Relaxed structures from a DFT study of a regular Al-O bond near the interface of Al2O3 on As-terminated GaAs(001)

They can include metastable forms and reference structures, such as a clean host or a free molecule. Learned potentials proposed many of the starting structures, and made any amorphous part.

A reaction's end (Al56As56Ga48H6O78), relaxed in r2SCAN:
244
Lattice="11.3358 0 0 0 11.3358 0 -0.0883 -0.3394 31.3893" pbc="T T T"
As 9.626 3.474 0.056
As 3.634 3.531 0.275
As 1.122 6.536 0.273
As 7.54 7.315 0.315
As 0.871 0.407 0.382
H 0.056 5.481 0.515
As 10.324 10.028 0.561
As 4.854 10.159 0.742
As 6.565 0.594 0.922
Ga 8.579 5.29 1.407
Ga 11.163 2.529 1.634
Ga 2.705 5.28 1.699
Ga 5.38 2.684 1.761
Ga 0.038 8.076 1.818
Ga 5.897 8.187 1.883
Ga 2.755 11.028 1.892
Ga 8.576 10.948 2.086
As 7.072 3.982 3.009
As 4.236 6.75 3.054
As 9.841 6.689 3.128
As 1.317 3.861 3.162
As 4.123 1.175 3.29
As 9.936 1.171 3.302
As 1.44 9.494 3.257
As 7.143 9.547 3.458
Ga 5.649 5.339 4.504
Ga 8.411 2.585 4.584
Ga 11.271 5.306 4.569
Ga 2.869 8.083 4.625
Ga 0.002 10.982 4.641
Ga 2.712 2.555 4.691
Ga 8.548 8.054 4.724
Ga 5.604 11.049 4.67
As 7.049 1.133 6.032
As 9.852 3.939 6.037
As 4.225 3.964 6.004
As 1.394 6.697 6.007
As 4.212 9.574 6.043
As 1.371 1.068 6.086
As 7.026 6.694 6.052
As 9.936 9.56 6.062
Ga 5.62 2.54 7.44
Ga 0.017 8.139 7.449
Ga 8.477 11.006 7.431
Ga 11.264 2.494 7.456
Ga 2.809 5.333 7.463
Ga 8.451 5.318 7.486
Ga 5.642 8.169 7.451
Ga 2.804 10.989 7.486
As 4.233 1.101 8.862
As 9.869 1.077 8.882
As 1.375 3.903 8.86
As 7.033 3.912 8.894
As 4.215 6.771 8.875
As 9.895 6.754 8.857
As 1.392 9.555 8.886
As 7.062 9.591 8.857
Ga 2.802 2.5 10.287
Ga 8.449 2.492 10.305
Ga 11.289 5.323 10.276
Ga 5.639 5.368 10.29
Ga 2.806 8.166 10.32
Ga 8.481 8.169 10.278
Ga 5.661 11.031 10.28
Ga 11.287 10.963 10.281
As 1.38 1.047 11.661
As 7.077 1.072 11.746
As 4.221 3.958 11.685
As 9.833 3.954 11.7
As 1.377 6.717 11.706
As 7.074 6.765 11.717
As 4.234 9.622 11.684
As 9.86 9.57 11.727
Ga 11.243 2.457 13.001
Ga 5.677 2.581 13.083
Ga 11.256 8.097 13.104
Ga 5.679 8.241 13.082
Ga 2.818 11.019 13.123
Ga 2.798 5.327 13.153
Ga 8.439 5.35 13.215
Ga 8.481 10.982 13.213
As 1.346 3.786 14.418
As 9.943 1.101 14.531
As 4.23 1.218 14.457
As 4.286 6.827 14.496
As 1.372 9.508 14.451
As 7.029 3.912 14.647
As 7.02 9.563 14.635
As 9.896 6.737 14.651
Ga 5.647 -0.132 15.889
Ga 11.226 5.055 15.892
Ga 2.831 8.204 15.915
Ga 0.1 10.987 15.896
Ga 2.774 2.513 15.978
Ga 8.534 2.473 16.049
Ga 5.481 5.306 16.007
Ga 8.527 8.207 16.124
As 1.914 6.087 16.999
As 9.578 10.137 17.146
As 3.695 10.238 17.147
As 1.835 0.627 17.393
As 3.687 4.356 17.426
As 7.015 1.137 17.513
As 10.155 3.582 17.479
As 7.062 6.621 17.503
H 5.938 2.242 17.649
H 6.388 9.377 17.985
H 6.989 9.802 18.123
H 1.421 6.307 18.415
Al 8.724 5.177 18.584
Al 10.045 9.841 19.416
Al 4.248 10.243 19.498
O 9.746 6.098 19.691
Al 6.397 7.368 19.715
O 10.903 8.323 19.96
O 5.057 8.706 20.021
O 5.327 0.269 20.098
O 8.423 10.146 20.138
O 8.202 4.316 20.151
O 2.237 7.478 20.239
O 2.579 10.299 20.176
Al 7.269 0.121 20.334
O 2.735 1.973 20.269
Al 1.484 0.558 20.413
O 5.481 3.232 20.425
Al 1.196 9.062 20.397
O 0.068 10.644 20.42
O 5.135 6.236 20.461
O 8.259 1.591 20.581
Al 4.45 1.776 20.577
O 0.264 1.95 20.613
O 0.358 4.615 20.626
Al 3.943 7.528 20.715
Al 7.248 3.059 20.817
O 2.845 4.671 20.81
Al 1.548 5.898 20.786
O 7.75 7.745 20.777
Al 1.54 3.254 20.942
Al 9.893 4.746 20.93
Al 9.598 7.41 20.912
Al 4.595 4.679 21.138
Al 9.991 1.65 21.296
Al 7.878 9.221 21.869
O 9.704 3.259 22.079
O 7.205 10.903 22.14
O 9.738 6.047 22.173
O 9.612 8.888 22.155
O 1.071 9.042 22.174
O 1.78 0.605 22.287
O 4.408 1.682 22.349
Al 10.94 10.111 22.392
O 10.149 0.392 22.507
O 1.327 6.354 22.509
O 3.769 7.696 22.451
O 7.013 2.901 22.597
O 1.489 3.43 22.89
O 4.849 4.514 22.857
Al 3.411 0.374 23.026
Al 2.075 7.897 23.025
O 4.154 10.227 22.952
O 6.687 8.501 23.165
Al 4.946 8.79 23.27
Al 5.45 2.599 23.45
Al 8.573 3.052 23.425
Al 1.352 1.785 23.574
Al 1.315 5.045 23.703
Al 7.517 0.214 23.769
Al 9.54 5.926 23.899
O 8.642 1.539 24.241
O 11.214 10.321 24.196
O 6.016 0.931 24.375
O 8.497 4.502 24.374
Al 10.055 0.399 24.54
O 2.749 1.118 24.502
O 8.756 7.381 24.463
O -0.028 1.792 24.614
Al 4.605 5.048 24.592
O 11.104 5.36 24.648
O 2.763 5.597 24.59
O 8.663 10.403 24.57
O 2.066 8.471 24.68
Al 6.747 7.652 24.823
O 4.935 8.227 24.943
O 4.952 3.31 24.954
O 6.29 5.921 25.024
Al 9.122 8.876 25.348
Al 0.786 9.509 25.408
Al 7.506 4.883 25.843
Al 3.495 8.991 25.812
Al 5.615 0.358 26.008
O 4.256 10.584 25.957
Al 2.86 0.538 26.193
O 7.574 8.509 26.269
O 10.733 8.737 26.297
Al -0.014 1.98 26.395
Al 2.736 6.025 26.381
O 1.915 10.34 26.405
O 10.309 0.507 26.509
O 4.154 5.033 26.49
Al 10.827 5.114 26.482
O 8.996 5.617 26.613
Al 4.733 3.378 26.731
O 4.463 1.508 26.844
O 1.712 1.866 26.824
O 6.996 0.051 26.936
O 10.619 3.462 26.964
O 6.561 3.823 26.965
O 1.14 5.607 26.965
O 3.174 7.673 26.972
Al 7.711 8.394 27.996
Al 11.118 8.677 28.116
Al 10.332 0.309 28.281
O 3.763 3.148 28.427
Al 8.839 5.652 28.393
O 7.422 6.728 28.495
Al 1.728 2.356 28.571
O 9.407 8.595 28.625
Al 6.946 0.129 28.653
O 11.205 1.768 28.731
Al 6.82 3.564 28.74
O 10.555 5.51 28.675
O 1.046 7.615 28.686
O 0.197 10.334 28.67
Al 4.447 1.392 28.753
Al 2.966 7.702 28.767
O 8.49 4.015 28.879
Al 1.051 5.734 28.907
O 5.144 -0.245 28.997
O 6.241 1.924 28.996
O 8.806 0.005 29.12
O 2.664 0.885 29.072
Al 10.545 3.533 29.078
O 1.068 3.891 29.15
O 2.916 5.892 29.077
O 7.107 9.528 29.23
O 4.846 7.784 29.297
O 5.669 4.853 29.4
O 2.947 9.424 29.38
Al 3.91 4.485 29.637
Al 1.753 10.739 29.562
Al 6.109 6.563 29.748
Al 4.763 9.542 29.744
Al 8.8 9.719 29.968
H 6.855 0.419 30.855

A reaction's end (Al56As56Ga48H6O78), relaxed in r2SCAN:
244
Lattice="11.3358 0 0 0 11.3358 0 -0.0883 -0.3394 31.3893" pbc="T T T"
As 9.559 3.437 0.224
As 3.636 3.543 0.283
As 1.145 6.554 0.315
As 0.862 0.422 0.408
As 7.533 7.318 0.352
H 0.074 5.501 0.542
As 10.317 10.039 0.573
As 4.847 10.164 0.752
As 6.556 0.6 0.939
Ga 8.54 5.316 1.489
Ga 11.167 2.51 1.73
Ga 2.712 5.279 1.725
Ga 5.369 2.69 1.774
Ga 0.03 8.081 1.842
Ga 5.88 8.187 1.899
Ga 2.746 11.029 1.907
Ga 8.562 10.945 2.1
As 7.044 3.979 3.051
As 4.226 6.749 3.08
As 1.321 3.865 3.195
As 9.833 6.701 3.162
As 9.915 1.145 3.35
As 4.112 1.175 3.302
As 1.428 9.498 3.276
As 7.126 9.546 3.472
Ga 5.624 5.335 4.535
Ga 8.389 2.577 4.61
Ga 11.256 5.302 4.591
Ga 2.849 8.078 4.639
Ga 2.701 2.541 4.715
Ga 8.525 8.055 4.746
Ga -0.014 10.964 4.674
Ga 5.586 11.044 4.68
As 7.024 1.124 6.046
As 4.203 3.955 6.025
As 1.375 6.692 6.021
As 1.353 1.058 6.104
As 9.833 3.932 6.05
As 7.006 6.69 6.069
As 9.913 9.547 6.085
As 4.193 9.569 6.052
Ga 8.448 10.996 7.44
Ga 5.595 2.526 7.451
Ga 11.24 2.483 7.465
Ga 2.781 5.321 7.474
Ga 8.428 5.308 7.495
Ga -0.008 8.123 7.462
Ga 5.616 8.161 7.461
Ga 2.783 10.975 7.496
As 4.206 1.089 8.868
As 9.841 1.062 8.883
As 1.346 3.891 8.865
As 7.008 3.899 8.896
As 9.868 6.74 8.864
As 4.187 6.76 8.876
As 1.367 9.54 8.889
As 7.032 9.585 8.863
Ga 2.769 2.483 10.286
Ga 8.418 2.471 10.3
Ga 11.258 5.305 10.279
Ga 5.606 5.351 10.283
Ga 2.775 8.147 10.321
Ga 8.451 8.159 10.272
Ga 11.258 10.946 10.276
Ga 5.626 11.017 10.288
As 1.347 1.027 11.653
As 7.042 1.061 11.745
As 4.184 3.944 11.675
As 9.804 3.925 11.688
As 1.345 6.699 11.703
As 7.04 6.752 11.696
As 4.192 9.607 11.684
As 9.833 9.553 11.718
Ga 11.213 2.432 12.994
Ga 5.63 2.568 13.076
Ga 2.759 5.302 13.148
Ga 11.225 8.079 13.097
Ga 5.64 8.216 13.062
Ga 2.769 10.997 13.125
Ga 8.401 5.327 13.173
Ga 8.451 10.964 13.195
As 4.191 1.187 14.441
As 1.316 3.753 14.415
As 9.905 1.083 14.518
As 4.238 6.811 14.478
As 1.319 9.49 14.464
As 6.981 3.927 14.613
As 9.871 6.68 14.608
As 6.996 9.53 14.595
Ga 5.632 -0.166 15.844
Ga 11.193 5.021 15.886
Ga 2.791 8.177 15.91
Ga 0.011 10.948 15.912
Ga 2.743 2.477 15.974
Ga 8.462 2.467 15.98
Ga 5.425 5.298 15.994
Ga 8.478 8.12 16.047
As 1.873 6.061 16.997
As 9.46 10.012 17.119
As 3.691 10.2 17.118
As 1.806 0.569 17.396
As 6.957 1.146 17.425
As 3.649 4.328 17.417
H 5.896 2.27 17.509
As 10.061 3.575 17.451
As 6.99 6.67 17.475
H 1.383 6.29 18.415
Al 8.665 5.217 18.534
H 9.123 0.707 18.92
Al 10.469 10.092 19.233
Al 4.297 10.276 19.45
O 9.773 0.416 19.581
O 9.75 6.147 19.583
H 7.488 10.146 19.643
Al 6.415 7.467 19.685
O 11.026 8.419 19.838
O 5.096 8.754 19.995
O 5.234 0.346 20.123
O 8.173 4.377 20.108
O 2.315 7.479 20.218
O 2.708 10.279 20.211
O 2.771 2.024 20.256
Al 1.341 9.049 20.433
Al 7.035 0.085 20.454
Al 1.612 0.581 20.48
O 5.461 3.341 20.451
O 5.189 6.307 20.493
O 0.327 10.607 20.521
Al 4.458 1.877 20.596
O 0.379 4.646 20.574
O 7.924 1.583 20.701
O 0.365 1.94 20.704
Al 1.591 5.911 20.739
Al 9.664 7.51 20.735
Al 3.997 7.594 20.732
O 7.79 7.871 20.726
O 2.875 4.691 20.787
Al 9.899 4.771 20.843
Al 7.209 3.158 20.858
Al 1.553 3.28 20.924
Al 9.972 1.517 21.076
Al 4.603 4.766 21.174
O 9.674 3.215 21.906
O 9.63 8.97 21.97
O 9.764 6.115 22.06
Al 7.867 9.042 22.108
O 1.105 8.964 22.196
O 7.281 10.745 22.156
O 1.942 0.571 22.307
Al 11.013 10.106 22.322
O 10.164 0.356 22.433
O 4.475 1.751 22.368
O 1.397 6.329 22.471
O 3.791 7.73 22.473
O 7.018 3.095 22.656
O 1.561 3.441 22.877
O 4.819 4.602 22.902
O 4.339 10.27 23
Al 3.559 0.399 23.076
Al 2.1 7.847 23.067
Al 8.645 3.077 23.345
O 6.673 8.365 23.263
Al 4.946 8.762 23.354
Al 1.449 1.782 23.514
Al 5.482 2.701 23.465
Al 1.384 5.044 23.67
Al 7.537 0.219 23.752
Al 9.605 5.98 23.791
O 8.678 1.542 24.148
O 11.209 10.262 24.146
O 8.618 4.529 24.341
Al 10.087 0.38 24.382
O 6.05 0.957 24.36
O 8.875 7.432 24.417
O 2.824 1.155 24.518
O 0.038 1.701 24.492
O 11.169 5.428 24.546
O 8.666 10.384 24.531
Al 4.616 5.087 24.648
O 2.766 5.636 24.63
O 2.088 8.476 24.699
Al 6.716 7.63 24.944
O 4.97 3.348 24.985
O 4.923 8.199 25.027
O 6.357 5.899 25.081
Al 9.169 8.891 25.361
Al 0.795 9.522 25.395
Al 7.615 4.857 25.837
Al 3.47 9.016 25.87
Al 5.63 0.378 25.995
O 4.278 10.592 25.957
Al 2.884 0.557 26.201
Al 0.003 1.959 26.244
Al 10.863 5.08 26.318
O 7.63 8.479 26.295
O 10.761 8.773 26.32
Al 2.719 6.032 26.434
O 1.943 10.342 26.39
O 10.34 0.507 26.471
O 4.167 5.068 26.517
O 9.085 5.622 26.647
O 10.651 3.444 26.661
O 4.475 1.518 26.842
O 1.681 1.833 26.837
Al 4.774 3.409 26.761
O 7.003 0.042 26.922
O 6.624 3.833 26.972
O 1.091 5.623 26.993
O 3.144 7.688 27.013
Al 7.759 8.377 28.032
Al 11.143 8.722 28.133
Al 10.32 0.372 28.246
O 3.859 3.176 28.423
Al 8.894 5.606 28.426
O 7.48 6.71 28.53
Al 6.944 0.137 28.64
Al 1.591 2.323 28.578
O 9.439 8.627 28.646
O 1.031 7.624 28.724
O 0.206 10.396 28.67
Al 4.446 1.416 28.753
O 11.111 1.851 28.793
Al 6.846 3.558 28.754
Al 2.952 7.705 28.804
O 8.523 3.972 28.928
O 10.547 5.45 28.929
Al 1.026 5.726 28.933
O 5.136 -0.236 28.997
O 6.262 1.916 28.995
O 8.804 0.037 29.1
O 2.641 0.923 29.083
O 2.904 5.887 29.07
O 1.08 3.881 29.227
O 7.127 9.534 29.233
O 4.852 7.785 29.316
Al 10.532 3.572 29.424
O 5.697 4.861 29.416
O 2.942 9.437 29.398
Al 3.929 4.492 29.638
Al 1.756 10.763 29.587
Al 6.135 6.566 29.764
Al 4.764 9.55 29.752
Al 8.821 9.77 29.961
H 6.845 0.421 30.871

A reaction's end (Al56As56Ga48H6O78), relaxed in HSE06:
244
Lattice="11.3358 0 0 0 11.3358 0 -0.0883 -0.3394 31.3893" pbc="T T T"
As 9.624 3.476 0.032
As 3.624 3.525 0.264
As 1.103 6.515 0.254
As 7.554 7.341 0.303
As 0.862 0.404 0.377
H 0.039 5.464 0.52
As 10.332 10.04 0.555
As 4.858 10.165 0.741
As 6.559 0.589 0.916
Ga 8.584 5.3 1.385
Ga 11.165 2.542 1.619
Ga 5.382 2.69 1.747
Ga 2.707 5.285 1.683
Ga 0.038 8.076 1.796
Ga 5.9 8.186 1.875
Ga 2.753 11.03 1.884
Ga 8.576 10.952 2.078
As 7.077 3.989 2.991
As 4.236 6.752 3.042
As 1.321 3.866 3.149
As 9.841 6.692 3.114
As 1.438 9.493 3.242
As 4.125 1.179 3.275
As 9.941 1.178 3.287
As 7.142 9.552 3.449
Ga 5.652 5.34 4.492
Ga 8.412 2.59 4.571
Ga 11.272 5.31 4.558
Ga 2.87 8.087 4.616
Ga 0.003 10.985 4.628
Ga 2.713 2.556 4.682
Ga 8.55 8.057 4.716
Ga 5.603 11.054 4.659
As 7.051 1.138 6.023
As 9.854 3.942 6.029
As 4.227 3.968 5.995
As 1.395 6.7 5.999
As 7.027 6.696 6.044
As 4.213 9.578 6.036
As 1.372 1.07 6.078
As 9.937 9.564 6.054
Ga 5.622 2.543 7.434
Ga 11.265 2.497 7.45
Ga 0.019 8.143 7.443
Ga 5.644 8.172 7.446
Ga 8.477 11.011 7.426
Ga 2.811 5.337 7.458
Ga 8.454 5.321 7.481
Ga 2.806 10.992 7.482
As 4.235 1.105 8.859
As 9.87 1.081 8.88
As 1.377 3.906 8.857
As 7.035 3.915 8.892
As 4.217 6.774 8.873
As 9.898 6.758 8.853
As 1.394 9.559 8.884
As 7.064 9.595 8.855
Ga 2.804 2.504 10.288
Ga 8.452 2.496 10.307
Ga 11.293 5.326 10.277
Ga 5.642 5.371 10.29
Ga 2.808 8.169 10.321
Ga 8.485 8.173 10.277
Ga 5.663 11.035 10.28
Ga 11.289 10.968 10.281
As 1.383 1.05 11.665
As 4.224 3.961 11.689
As 9.835 3.959 11.704
As 1.38 6.719 11.711
As 7.08 6.766 11.718
As 4.235 9.627 11.687
As 9.862 9.576 11.73
As 7.08 1.074 11.751
Ga 11.246 2.461 13.006
Ga 5.68 2.583 13.09
Ga 11.256 8.101 13.107
Ga 5.686 8.246 13.08
Ga 2.82 11.024 13.133
Ga 2.803 5.33 13.161
Ga 8.442 5.353 13.224
Ga 8.484 10.986 13.222
As 1.349 3.79 14.427
As 9.947 1.105 14.543
As 4.234 1.22 14.47
As 4.296 6.832 14.495
As 1.373 9.512 14.459
As 7.024 9.565 14.642
As 7.035 3.91 14.66
As 9.897 6.745 14.661
Ga 5.651 -0.135 15.901
Ga 11.225 5.061 15.899
Ga 2.836 8.203 15.909
Ga 0.098 10.986 15.911
Ga 2.775 2.515 15.988
Ga 5.487 5.312 16.011
Ga 8.54 2.473 16.069
Ga 8.53 8.215 16.138
As 1.93 6.088 16.987
As 3.684 10.244 17.147
As 9.55 10.17 17.156
As 1.845 0.621 17.402
As 3.685 4.37 17.424
As 7.018 1.128 17.533
As 10.164 3.586 17.494
As 7.068 6.621 17.513
H 5.94 2.231 17.675
H 6.38 9.354 17.971
H 6.962 9.813 18.1
H 1.465 6.346 18.402
Al 8.727 5.176 18.596
Al 10.036 9.84 19.424
Al 4.237 10.239 19.499
O 9.742 6.096 19.708
Al 6.386 7.366 19.724
O 10.891 8.326 19.961
O 5.039 8.696 20.016
O 5.316 0.264 20.102
O 8.414 10.142 20.142
O 8.204 4.311 20.158
O 2.568 10.287 20.179
Al 7.267 0.121 20.329
O 2.731 1.968 20.28
O 2.223 7.464 20.256
Al 1.482 0.552 20.424
O 5.48 3.226 20.435
Al 1.183 9.056 20.407
O 0.063 10.639 20.431
O 5.123 6.233 20.472
O 8.26 1.587 20.586
Al 4.447 1.77 20.587
O 0.263 1.944 20.624
O 0.359 4.612 20.641
Al 3.932 7.523 20.72
Al 7.251 3.055 20.822
O 2.843 4.66 20.828
Al 1.549 5.885 20.815
O 7.74 7.745 20.785
Al 9.89 4.746 20.941
Al 9.588 7.41 20.922
Al 1.535 3.246 20.959
Al 4.592 4.672 21.148
Al 9.989 1.648 21.305
Al 7.872 9.224 21.868
O 9.698 3.256 22.082
O 7.204 10.903 22.138
O 9.735 6.046 22.185
O 9.603 8.887 22.154
O 1.058 9.033 22.18
O 1.782 0.604 22.294
O 4.408 1.679 22.356
Al 10.932 10.107 22.392
O 10.15 0.39 22.512
O 1.328 6.349 22.529
O 3.765 7.701 22.454
O 7.012 2.897 22.599
O 1.48 3.425 22.904
O 4.849 4.502 22.864
Al 3.411 0.374 23.033
Al 2.073 7.897 23.027
O 4.142 10.225 22.962
O 6.682 8.506 23.171
Al 4.941 8.794 23.276
Al 5.45 2.601 23.449
Al 8.569 3.05 23.425
Al 1.349 1.779 23.58
Al 1.311 5.04 23.719
Al 7.52 0.215 23.765
Al 9.538 5.92 23.911
O 8.644 1.537 24.238
O 11.205 10.312 24.196
O 6.02 0.927 24.373
O 8.489 4.498 24.372
Al 10.054 0.395 24.54
O 2.747 1.119 24.504
O 8.757 7.38 24.466
O -0.026 1.781 24.622
Al 4.605 5.04 24.597
O 2.764 5.585 24.596
O 8.663 10.405 24.57
O 11.099 5.351 24.661
O 2.063 8.468 24.68
Al 6.745 7.656 24.824
O 4.935 8.235 24.947
O 4.967 3.308 24.958
O 6.287 5.925 25.023
Al 9.124 8.878 25.343
Al 0.784 9.506 25.405
Al 7.498 4.884 25.839
Al 3.488 8.996 25.81
Al 5.612 0.359 26.004
O 4.253 10.588 25.956
Al 2.861 0.533 26.19
O 7.58 8.51 26.267
O 10.733 8.739 26.296
Al -0.013 1.968 26.402
Al 2.741 6.021 26.383
O 1.921 10.331 26.395
O 10.309 0.503 26.513
O 4.156 5.027 26.484
Al 10.827 5.107 26.499
O 8.991 5.603 26.605
Al 4.74 3.376 26.732
O 4.461 1.507 26.84
O 1.713 1.853 26.826
O 6.987 0.051 26.933
O 10.626 3.451 26.974
O 6.559 3.829 26.967
O 1.146 5.601 26.962
O 3.175 7.672 26.967
Al 7.721 8.395 27.992
Al 11.121 8.676 28.112
Al 10.334 0.303 28.282
O 3.779 3.148 28.42
Al 8.834 5.643 28.382
O 7.429 6.731 28.49
Al 6.945 0.124 28.645
Al 1.726 2.346 28.569
O 10.556 5.504 28.64
O 9.413 8.596 28.623
Al 4.453 1.392 28.745
O 11.212 1.758 28.728
Al 6.813 3.567 28.739
O 1.047 7.612 28.679
O 0.201 10.331 28.667
Al 2.966 7.702 28.759
O 8.48 4.018 28.882
Al 1.055 5.731 28.895
O 5.146 -0.245 28.999
O 6.242 1.923 28.989
O 8.806 0.003 29.115
O 2.67 0.885 29.073
Al 10.557 3.528 29.061
O 1.074 3.886 29.138
O 2.917 5.893 29.07
O 7.115 9.528 29.219
O 4.843 7.788 29.296
O 5.67 4.861 29.406
O 2.945 9.422 29.379
Al 3.912 4.485 29.629
Al 1.755 10.741 29.559
Al 6.114 6.572 29.742
Al 4.757 9.543 29.742
Al 8.8 9.718 29.961
H 6.848 0.421 30.85

A reaction's end (Al56As56Ga48H6O78), relaxed in HSE06:
244
Lattice="11.3358 0 0 0 11.3358 0 -0.0883 -0.3394 31.3893" pbc="T T T"
As 9.556 3.441 0.207
As 3.628 3.538 0.273
As 1.127 6.53 0.295
As 7.55 7.347 0.34
As 0.854 0.42 0.403
H 0.059 5.479 0.55
As 10.326 10.052 0.567
As 4.852 10.171 0.753
As 6.552 0.596 0.932
Ga 8.546 5.33 1.469
Ga 11.17 2.525 1.717
Ga 2.716 5.284 1.71
Ga 5.372 2.698 1.761
Ga 0.032 8.082 1.818
Ga 5.884 8.188 1.891
Ga 2.746 11.033 1.9
Ga 8.564 10.95 2.091
As 7.051 3.987 3.033
As 9.836 6.707 3.148
As 4.229 6.753 3.068
As 1.328 3.871 3.184
As 4.117 1.181 3.288
As 9.922 1.153 3.336
As 1.427 9.498 3.26
As 7.127 9.552 3.463
Ga 5.628 5.337 4.524
Ga 8.391 2.583 4.597
Ga 11.259 5.307 4.58
Ga 2.852 8.082 4.629
Ga 2.705 2.543 4.707
Ga 8.528 8.059 4.737
Ga -0.011 10.966 4.661
Ga 5.587 11.05 4.669
As 7.027 1.129 6.037
As 9.836 3.936 6.041
As 4.207 3.959 6.017
As 1.378 6.696 6.012
As 4.195 9.574 6.044
As 1.355 1.06 6.096
As 7.008 6.693 6.06
As 9.915 9.553 6.077
Ga 5.599 2.53 7.446
Ga 8.45 11.001 7.434
Ga 11.241 2.486 7.458
Ga 2.784 5.325 7.469
Ga 8.431 5.311 7.491
Ga -0.005 8.127 7.456
Ga 5.619 8.165 7.455
Ga 2.785 10.979 7.492
As 4.21 1.092 8.865
As 9.844 1.067 8.881
As 1.349 3.894 8.861
As 7.011 3.902 8.894
As 9.873 6.744 8.86
As 4.19 6.764 8.873
As 1.371 9.544 8.887
As 7.034 9.589 8.86
Ga 2.772 2.487 10.285
Ga 8.421 2.475 10.302
Ga 11.262 5.308 10.278
Ga 5.609 5.354 10.283
Ga 2.777 8.15 10.322
Ga 8.455 8.163 10.27
Ga 5.629 11.021 10.288
Ga 11.261 10.95 10.275
As 1.351 1.031 11.655
As 7.045 1.063 11.75
As 4.186 3.947 11.678
As 9.806 3.932 11.691
As 1.348 6.701 11.707
As 7.046 6.754 11.696
As 4.194 9.611 11.687
As 9.835 9.558 11.72
Ga 11.216 2.436 12.996
Ga 5.633 2.57 13.081
Ga 11.226 8.083 13.099
Ga 5.647 8.221 13.061
Ga 2.771 11.001 13.131
Ga 2.764 5.305 13.154
Ga 8.403 5.332 13.182
Ga 8.455 10.967 13.203
As 1.319 3.757 14.422
As 9.911 1.088 14.527
As 4.192 1.19 14.451
As 4.248 6.815 14.478
As 1.322 9.493 14.469
As 6.987 3.925 14.622
As 9.872 6.689 14.618
As 7 9.532 14.603
Ga 5.636 -0.164 15.852
Ga 11.193 5.027 15.891
Ga 2.796 8.176 15.905
Ga 0.013 10.948 15.92
Ga 2.742 2.478 15.982
Ga 8.468 2.467 15.996
Ga 5.432 5.301 15.996
Ga 8.481 8.128 16.062
As 1.888 6.061 16.984
As 9.439 10.045 17.125
As 3.68 10.209 17.116
As 1.815 0.563 17.403
As 6.958 1.144 17.44
As 3.647 4.34 17.413
H 5.899 2.27 17.524
As 10.071 3.578 17.464
As 6.996 6.666 17.484
H 1.419 6.322 18.399
Al 8.669 5.214 18.543
H 9.121 0.711 18.936
Al 10.461 10.098 19.238
Al 4.284 10.273 19.45
O 9.769 0.42 19.596
O 9.747 6.145 19.599
H 7.484 10.14 19.645
Al 6.404 7.464 19.692
O 11.009 8.427 19.84
O 5.08 8.744 19.986
O 5.223 0.34 20.127
O 8.174 4.371 20.112
O 2.298 7.466 20.232
O 2.696 10.265 20.212
O 2.766 2.02 20.266
Al 1.326 9.043 20.438
Al 7.028 0.084 20.451
Al 1.61 0.575 20.492
O 5.457 3.337 20.459
O 5.175 6.305 20.502
O 0.322 10.605 20.528
Al 4.454 1.873 20.604
O 0.378 4.642 20.59
O 7.914 1.578 20.708
O 0.365 1.934 20.72
Al 9.652 7.509 20.744
Al 3.983 7.593 20.734
O 7.778 7.87 20.732
O 2.872 4.683 20.805
Al 1.59 5.899 20.769
Al 7.209 3.154 20.86
Al 1.55 3.273 20.941
Al 9.894 4.769 20.851
Al 9.973 1.512 21.087
Al 4.6 4.761 21.183
O 9.666 3.208 21.906
O 9.618 8.964 21.971
O 9.758 6.109 22.071
Al 7.857 9.042 22.11
O 1.089 8.954 22.199
O 7.276 10.742 22.155
O 1.948 0.57 22.314
Al 11.001 10.097 22.324
O 10.162 0.349 22.438
O 4.474 1.75 22.374
O 1.397 6.326 22.492
O 3.786 7.737 22.473
O 7.016 3.096 22.655
O 1.553 3.437 22.891
O 4.818 4.59 22.909
O 4.327 10.268 23.011
Al 3.563 0.403 23.086
Al 2.097 7.85 23.067
Al 8.639 3.073 23.343
O 6.667 8.368 23.269
Al 4.94 8.765 23.36
Al 1.446 1.775 23.519
Al 5.478 2.712 23.46
Al 7.536 0.217 23.749
Al 1.381 5.039 23.686
Al 9.602 5.972 23.801
O 8.677 1.538 24.142
O 11.197 10.25 24.146
O 8.611 4.523 24.341
Al 10.083 0.374 24.379
O 6.05 0.949 24.358
O 8.876 7.428 24.42
O 2.82 1.158 24.522
O 0.037 1.687 24.497
O 8.664 10.384 24.53
O 11.163 5.416 24.557
O 2.767 5.623 24.638
Al 4.616 5.08 24.655
O 2.085 8.475 24.697
Al 6.713 7.633 24.947
O 4.987 3.347 24.989
O 4.923 8.205 25.03
O 6.354 5.903 25.081
Al 9.17 8.89 25.355
Al 0.791 9.519 25.393
Al 7.608 4.858 25.834
Al 3.463 9.019 25.866
Al 5.623 0.378 25.991
O 4.271 10.595 25.958
Al 2.882 0.551 26.2
Al 0.002 1.947 26.247
Al 10.864 5.07 26.332
O 7.636 8.477 26.292
O 10.761 8.773 26.319
Al 2.722 6.028 26.439
O 1.945 10.334 26.381
O 10.338 0.502 26.477
O 4.168 5.061 26.513
O 9.081 5.606 26.642
O 10.665 3.434 26.673
O 4.471 1.517 26.838
O 1.677 1.817 26.842
Al 4.784 3.407 26.762
O 6.991 0.04 26.919
O 6.624 3.84 26.975
O 1.095 5.62 26.99
O 3.145 7.686 27.008
Al 7.769 8.377 28.028
Al 11.146 8.722 28.131
Al 10.32 0.366 28.248
O 3.887 3.178 28.419
Al 8.889 5.596 28.418
O 7.487 6.712 28.525
Al 6.942 0.132 28.632
Al 1.579 2.308 28.579
O 9.444 8.628 28.645
Al 4.452 1.417 28.745
O 1.032 7.621 28.719
O 0.209 10.393 28.669
O 11.111 1.843 28.798
Al 6.837 3.561 28.755
Al 2.95 7.705 28.797
O 8.511 3.976 28.935
O 10.549 5.438 28.9
Al 1.029 5.721 28.924
O 5.137 -0.236 29
O 6.265 1.913 28.989
O 8.802 0.033 29.096
O 2.645 0.925 29.085
O 2.905 5.887 29.061
O 1.084 3.873 29.216
O 7.132 9.532 29.222
O 4.848 7.789 29.318
Al 10.541 3.571 29.411
O 5.7 4.87 29.425
O 2.94 9.435 29.398
Al 3.933 4.494 29.631
Al 1.758 10.764 29.585
Al 6.14 6.577 29.76
Al 4.757 9.551 29.751
Al 8.819 9.768 29.956
H 6.838 0.419 30.865
